We ran r2SCAN meta-GGA on lanthanum magnesium gallium oxide (La10MgGa9O30) in P-1 and found that its mass density is 7.07 g/cm³, its energy relative to competing phases is 19 meV/atom, its E_coh per atom is 5.99 eV per atom and its DOS at the Fermi level is 0.35 per eV per atom.

We ran r2SCAN meta-GGA on the Hf-Ta-Mn compound Hf2TaMn3 in P-3m1 and found that its mass density is 12.87 g/cm³, its energy relative to competing phases is 141 meV/atom, its E_coh per atom is 5.07 eV per atom and its DOS at the Fermi level is 0.84 per eV per atom.

We ran r2SCAN meta-GGA on the Pd-Au compound Pd4Au5 in I4/mmm and found that its mass density is 15.96 g/cm³, its energy relative to competing phases is 9 meV/atom, its E_coh per atom is 3.82 eV per atom and its DOS at the Fermi level is 0.41 per eV per atom.

We ran r2SCAN meta-GGA on dysprosium gold germanide (DyAuGe) in P63mc and found that its mass density is 11.55 g/cm³, its energy relative to competing phases is -99 meV/atom and its DOS at the Fermi level is 0.12 per eV per atom.

When the V-Pt compound VPt8 in I4/mmm is calculated with r2SCAN+rVV10, the mass density is 20.08 g/cm³, the energy relative to competing phases is -33 meV/atom, the E_coh per atom is 6.29 eV per atom and the DOS at the Fermi level is 1.01 per eV per atom.

We ran r2SCAN meta-GGA on gadolinium lutetium gallium oxide (Gd7LuGa8O24) in Cm and found that its mass density is 8.25 g/cm³, its energy relative to competing phases is 32 meV/atom and its E_coh per atom is 6.02 eV per atom.

When scandium molybdenum aluminum carbide (Sc2Mo4Al3C3) in Cmcm is calculated with r2SCAN meta-GGA, the mass density is 5.77 g/cm³, the energy relative to competing phases is -14 meV/atom, the E_coh per atom is 5.81 eV per atom and the DOS at the Fermi level is 0.56 per eV per atom.

We ran r2SCAN meta-GGA on magnesium scandium nitride (MgSc5N6) in C2/m and found that its mass density is 4.09 g/cm³, its energy relative to competing phases is 83 meV/atom, its E_coh per atom is 6.08 eV per atom and its DOS at the Fermi level is 0.26 per eV per atom.

When chromium tantalum nitride (CrTa11N12) in R32 is calculated with DFT (PBEsol), the mass density is 14.66 g/cm³, the energy relative to competing phases is 37 meV/atom and the DOS at the Fermi level is 0.16 per eV per atom.

When titanium tantalum carbide (TiTaC) in P3m1 is calculated with r2SCAN meta-GGA, the mass density is 9.93 g/cm³, the E_coh per atom is 7.44 eV per atom and the DOS at the Fermi level is 0.658 per eV per atom.

We ran r2SCAN+rVV10 on cerium nickel antimonide (CeNiSb2) in P4/nmm and found that its mass density is 7.91 g/cm³, its energy relative to competing phases is 21 meV/atom, its E_coh per atom is 4.52 eV per atom and its DOS at the Fermi level is 0.85 per eV per atom.

We ran r2SCAN meta-GGA on Mn3Ge5 in P-4n2 and found that its mass density is 7.28 g/cm³, its energy relative to competing phases is 151 meV/atom, its E_coh per atom is 3.60 eV per atom and its DOS at the Fermi level is 0.56 per eV per atom.

Experiment gives Ga2S3 (monoclinic, wurtzite superstructure, Cc) a density of 3.77 g/cm³. When Ga2S3 in R-3m is calculated with r2SCAN+D4, the mass density is 4.14 g/cm³ and the energy relative to competing phases is 150 meV/atom.

We ran r2SCAN+D4 on Mo2TeSe3 in Cmce and found that its mass density is 6.85 g/cm³.

Measurements on Rb2MnF4 (I4/mmm) find a density of 3.987 g/cm³ (K2NiF4 type, X-ray density). We ran r2SCAN+U on Rb2MnF4 in I4/mmm and found that its mass density is 4.03 g/cm³ and its energy relative to competing phases is -4 meV/atom.

When BiTaO4 (phase not stated) is measured, the density is 9.149 g/cm³ (from XRD lattice parameters). We ran r2SCAN meta-GGA on orthorhombic bismuth tantalate and found that its mass density is 9.06 g/cm³, its energy relative to competing phases is -32 meV/atom and its E_coh per atom is 6.03 eV per atom.

We ran r2SCAN+rVV10 on the Li-Pd-Sn compound Li2PdSn in Fm-3m and found that its mass density is 6.64 g/cm³, its E_coh per atom is 3.23 eV per atom and its DOS at the Fermi level is 0.292 per eV per atom.

We ran r2SCAN meta-GGA on tantalum molybdenum telluride (TaMoTe4) in Pmn21 and found that its mass density is 8.08 g/cm³, its energy relative to competing phases is 10 meV/atom, its E_coh per atom is 4.13 eV per atom and its DOS at the Fermi level is 0.41 per eV per atom.

When L10 MnGa is calculated with r2SCAN meta-GGA, the mass density is 7.33 g/cm³, the energy relative to competing phases is -50 meV/atom, the E_coh per atom is 3.27 eV per atom and the DOS at the Fermi level is 0.33 per eV per atom.

When enargite-type copper thiophosphate is calculated with r2SCAN meta-GGA, the mass density is 4.24 g/cm³, the energy relative to competing phases is -64 meV/atom and the E_coh per atom is 3.73 eV per atom.

When lanthanum zinc silicide (La3ZnSi3) in Imm2 is calculated with r2SCAN meta-GGA, the mass density is 5.48 g/cm³, the energy relative to competing phases is 17 meV/atom, the E_coh per atom is 4.65 eV per atom and the DOS at the Fermi level is 0.43 per eV per atom.

We ran r2SCAN+rVV10 on CaGe2 in P-3m1 and found that its mass density is 4.52 g/cm³, its energy relative to competing phases is 20 meV/atom, its E_coh per atom is 4.00 eV per atom and its DOS at the Fermi level is 0.11 per eV per atom.

Measurements on Li2SrSiS4 (I-42m) find a density of 2.661 g/cm³ (tetragonal, X-ray density). We ran r2SCAN meta-GGA on Li2SrSiS4 in I-42m and found that its mass density is 2.61 g/cm³, its energy relative to competing phases is -25 meV/atom and its E_coh per atom is 4.26 eV per atom.

We ran r2SCAN+rVV10 on Ag8In7TcTe8Se8 in C2 and found that its mass density is 5.93 g/cm³, its energy relative to competing phases is 86 meV/atom and its E_coh per atom is 3.20 eV per atom.